According to LDA, CdZr$_3$O (space group Cmcm, No. 63) has a DOS within ~0.2 eV of E$_F$ of 0.701 states/eV per atom.

At the HSE06 level, CdHgZn$_2$S$_4$ (space group I$\bar{4}$2m, No. 121) (uniaxial [001] strain of +1%) shows a lattice parameter a of 5.609 Å, a c-axis length of 11.57 Å, a ρ$_{calc}$ of 5.219 g cm⁻³, an average distance from each atom to its closest neighbor of 2.414 Å, a shortest S–neighbor distance in the first coordination shell of 2.370 Å and a distance from sulfur to the furthest atom in its first coordination sphere of 2.552 Å.

According to r²SCAN+rVV10, HfPt$_4$Se$_7$Te$_3$ (space group P3m1, No. 156) has a calculated band-gap energy of 0.00 eV.

At the PBEsol level, V$_6$Cr$_5$Tl (space group Immm, No. 71) shows a lowest q = 0 optical phonon frequency ν$_{opt}$ (minus sign if imaginary) of 109.7 cm⁻¹.